Calculated properties

crystal	space group	case	theory	calculated electronic gap between occupied and empty levels [eV]
Al6PAs3Sb2	P3m1, No. 156	neutral antimony-site vacancy (V_Sb) (site 1 of 2), 48-atom cell	r²SCAN+D4	0.000